DFT results

Within HSE06-D3(BJ)//r2SCAN+rVV10, the reaction O-SiH3* + H2Se → O-SiH2(SeH)* + H2 (co-reactant's ligand exchange; following O-H* + SiH3(NiPr2) → O-SiH3* + HNiPr2; the grafted Si is bonded to one O of the surface) on hydroxylated α-cristobalite SiO₂(101) (single silanols, 4.9 OH/nm²) (slab area 1.63 nm² per cell) is found to have an energy of the slab's lowest unoccupied state relative to the vacuum level after reaction and removal of any gas-phase product of -1.32 eV.
The etch step (*Si)(*SiH)2Si• + CH3Cl(g) → (*Si)(*SiH)2SiCl + CH3(g) (the dangling bond taking Cl from CH3Cl) on H-covered Si(110) with one adatom bound to each topmost Si (supercell cross-section 1.25 nm²) was studied in r2SCAN+rVV10 (remark: its k-points omit Γ, so the gap may be too wide), where its lowest unoccupied energy level of the slab relative to vacuum after the reaction step and removal of any gaseous product equals -3.39 eV.